Hf–Sc–O–N glass (19.9 at.% Hf, 17.7 at.% Sc, 54.3 at.% O and 8.1 at.% N) by r2SCAN+rVV10 (remark: a learned potential made the glass) -> mass density 7.122 g/cm3, Young's modulus 139 GPa, mean coordination of the cations 6.00, average bond length 2.114 angstrom, formation energy -3.49 eV per atom
amorphous Si53Mg33Y14 oxide by a learned potential -> mass density 2.989 g/cm3, atomic number density ρ_0 76.77 atoms/nm³, average cation CN 4.631
amorphous Al39Zr39Ga17Hf5 oxide by r2SCAN+rVV10 (remark: a learned potential made the glass) -> mass density 4.948 g/cm3, Young's modulus 144 GPa, mean coordination of the cations 5.45, average bond length 1.991 angstrom, formation energy -3.24 eV per atom
Si–Y–O–N glass (26.1 at.% Si, 13.4 at.% Y, 36.9 at.% O and 23.6 at.% N) by a learned potential -> mass density 3.656 g/cm3, atomic number density ρ_0 77.34 atoms/nm³, average cation CN 4.856
amorphous In46Zn32Sn22 oxide by r2SCAN+rVV10 (remark: a learned potential made the glass) -> mass density 6.434 g/cm3, Young's modulus 99.6 GPa, mean coordination of the cations 5.16, average bond length 2.089 angstrom, formation energy -1.71 eV per atom
glassy ZrAlSi (atomic ratio Zr:Al:Si = 70:22:8) by r2SCAN (remark: a learned potential made the glass) -> mass density 5.710 g/cm3, mean coordination number ⟨r⟩ 12.1, average bond length 3.093 angstrom, formation energy -0.262 eV per atom
Ta–Al–Zr–O glass (14.6 at.% Ta, 9.8 at.% Al, 8.1 at.% Zr and 67.5 at.% O) by r2SCAN+rVV10 (remark: a learned potential made the glass) -> mass density 6.038 g/cm3, Young's modulus 110 GPa, mean coordination of the cations 5.49, average bond length 1.971 angstrom, formation energy -3.21 eV per atom
SbTeSe glass (atomic ratio Sb:Te:Se = 5:69:26) by r2SCAN+rVV10 (remark: a learned potential made the glass) -> mass density 5.479 g/cm3, Young's modulus 17.7 GPa, mean coordination number ⟨r⟩ 2.27, average bond length 2.732 angstrom, formation energy 0.0854 eV per atom
Ta–Zn–O glass (22.7 at.% Ta, 10.2 at.% Zn and 67.1 at.% O) by r2SCAN+rVV10 (remark: a learned potential made the glass) -> mass density 7.472 g/cm3, Young's modulus 104 GPa, mean coordination of the cations 5.40, average bond length 1.982 angstrom, formation energy -2.74 eV per atom
Al–Ti–Nb–O glass (13.3 at.% Al, 12.3 at.% Ti, 8.5 at.% Nb and 65.9 at.% O) by r2SCAN+rVV10 (remark: a learned potential made the glass) -> mass density 3.943 g/cm3, Young's modulus 124 GPa, mean coordination of the cations 5.28, average bond length 1.909 angstrom, formation energy -3.13 eV per atom
glassy CoFeTiNb (atomic ratio Co:Fe:Ti:Nb = 50:21:17:12) by r2SCAN (remark: a learned potential made the glass) -> mass density 7.846 g/cm3, mean coordination number ⟨r⟩ 12.7, average bond length 2.642 angstrom, formation energy -0.00796 eV per atom
amorphous Al79Nb13Ta8 oxide by r2SCAN+rVV10 (remark: a learned potential made the glass) -> mass density 3.924 g/cm3, Young's modulus 131 GPa, mean coordination of the cations 4.74, average bond length 1.847 angstrom, formation energy -3.13 eV per atom
GeSiTe glass (atomic ratio Ge:Si:Te = 14:49:37) by r2SCAN+rVV10 (remark: a learned potential made the glass) -> mass density 4.206 g/cm3, Young's modulus 44.3 GPa, mean coordination number ⟨r⟩ 3.28, average bond length 2.479 angstrom, formation energy 0.0986 eV per atom
Si–B–O glass (27.6 at.% Si, 6.9 at.% B and 65.5 at.% O) by r2SCAN+rVV10 (remark: a learned potential made the glass) -> mass density 2.117 g/cm3, Young's modulus 52.4 GPa, mean coordination of the cations 3.80, average bond length 1.579 angstrom, formation energy -2.88 eV per atom
Si–Ca–Y–O–N glass (28.5 at.% Si, 6.7 at.% Ca, 4.4 at.% Y, 40.5 at.% O and 19.9 at.% N) by r2SCAN+rVV10 (remark: a learned potential made the glass) -> mass density 2.994 g/cm3, Young's modulus 107 GPa, mean coordination of the cations 4.60, average bond length 1.951 angstrom, formation energy -2.47 eV per atom
Al–Y–O glass (30.4 at.% Al, 9.6 at.% Y and 60 at.% O) by r2SCAN+rVV10 (remark: a learned potential made the glass) -> mass density 3.789 g/cm3, Young's modulus 138 GPa, mean coordination of the cations 5.03, average bond length 1.966 angstrom, formation energy -3.38 eV per atom
Ti–Bi–O glass (29.1 at.% Ti, 5.1 at.% Bi and 65.8 at.% O) by r2SCAN+rVV10 (remark: a learned potential made the glass) -> mass density 4.857 g/cm3, Young's modulus 110 GPa, mean coordination of the cations 5.75, average bond length 2.013 angstrom, formation energy -3.06 eV per atom
GeAsSe glass (atomic ratio Ge:As:Se = 39:24:37) by r2SCAN+rVV10 (remark: a learned potential made the glass) -> mass density 4.802 g/cm3, Young's modulus 35.6 GPa, mean coordination number ⟨r⟩ 3.03, average bond length 2.456 angstrom, formation energy -0.0602 eV per atom
a-Fe52Co24Zr19B5 by r2SCAN (remark: a learned potential made the glass) -> mass density 7.565 g/cm3, mean coordination number ⟨r⟩ 12.2, average bond length 2.662 angstrom, formation energy 0.00783 eV per atom
Ta–Si–Nb–O glass (17.1 at.% Ta, 10.2 at.% Si, 2.7 at.% Nb and 70 at.% O) by r2SCAN+rVV10 (remark: a learned potential made the glass) -> mass density 5.726 g/cm3, Young's modulus 98.3 GPa, mean coordination of the cations 5.08, average bond length 1.862 angstrom, formation energy -2.98 eV per atom
amorphous Si50Hf40Al10 oxide by r2SCAN+rVV10 (remark: a learned potential made the glass) -> mass density 4.974 g/cm3, Young's modulus 86.2 GPa, mean coordination of the cations 4.77, average bond length 1.863 angstrom, formation energy -3.25 eV per atom
Nb–La–Ti–O glass (19.2 at.% Nb, 11.2 at.% La, 1.6 at.% Ti and 68 at.% O) by r2SCAN+rVV10 (remark: a learned potential made the glass) -> mass density 5.219 g/cm3, Young's modulus 78.4 GPa, mean coordination of the cations 6.40, average bond length 2.198 angstrom, formation energy -3.23 eV per atom
glassy FeNiB (atomic ratio Fe:Ni:B = 64:10:26) by r2SCAN (remark: a learned potential made the glass) -> mass density 7.359 g/cm3, mean coordination number ⟨r⟩ 12.1, average bond length 2.429 angstrom, formation energy -0.0183 eV per atom
glassy FeB (atomic ratio Fe:B = 74:26) by r2SCAN (remark: a learned potential made the glass) -> mass density 7.238 g/cm3, mean coordination number ⟨r⟩ 12.1, average bond length 2.435 angstrom, formation energy -0.0106 eV per atom
amorphous Co68P20B12 by r2SCAN (remark: a learned potential made the glass) -> mass density 7.698 g/cm3, mean coordination number ⟨r⟩ 11.4, average bond length 2.407 angstrom, formation energy -0.140 eV per atom
GeAsSe glass (atomic ratio Ge:As:Se = 6:24:70) by a learned potential -> mass density 4.170 g/cm3, atomic number density ρ_0 32.36 atoms/nm³, average coordination 2.365
amorphous As27Ge8Se50Te14.9 by a learned potential -> mass density 4.416 g/cm3, atomic number density ρ_0 31.42 atoms/nm³, average coordination 2.446
Zn–Ga–Si–O glass (35.8 at.% Zn, 7.4 at.% Ga, 3.3 at.% Si and 53.5 at.% O) by r2SCAN+rVV10 (remark: a learned potential made the glass) -> mass density 5.227 g/cm3, Young's modulus 92.9 GPa, mean coordination of the cations 4.18, average bond length 1.943 angstrom, formation energy -1.77 eV per atom
La–Ti–O glass (22.2 at.% La, 14.8 at.% Ti and 63 at.% O) by r2SCAN+rVV10 (remark: a learned potential made the glass) -> mass density 5.498 g/cm3, Young's modulus 88.5 GPa, mean coordination of the cations 6.48, average bond length 2.311 angstrom, formation energy -3.63 eV per atom
Hf–Ba–La–O glass (15.8 at.% Hf, 13.4 at.% Ba, 10.3 at.% La and 60.5 at.% O) by r2SCAN+rVV10 (remark: a learned potential made the glass) -> mass density 6.957 g/cm3, Young's modulus 73.0 GPa, mean coordination of the cations 6.36, average bond length 2.440 angstrom, formation energy -3.55 eV per atom
Si–P–Mg–O glass (24.2 at.% Si, 5.1 at.% P, 4.8 at.% Mg and 65.9 at.% O) by r2SCAN+rVV10 (remark: a learned potential made the glass) -> mass density 2.424 g/cm3, Young's modulus 66.4 GPa, mean coordination of the cations 4.08, average bond length 1.670 angstrom, formation energy -2.86 eV per atom
amorphous In61Sn17Zn14Ge8 oxide by r2SCAN+rVV10 (remark: a learned potential made the glass) -> mass density 6.534 g/cm3, Young's modulus 98.8 GPa, mean coordination of the cations 5.44, average bond length 2.107 angstrom, formation energy -1.75 eV per atom